## monoclinic HfSn$_3$Zr$_4$S$_{16}$ (C2/m)
PBE+D3(BJ) results
energy of mixing from HfZrS4 and SnZrS4 in the P2/m structure: 7.078 meV/atom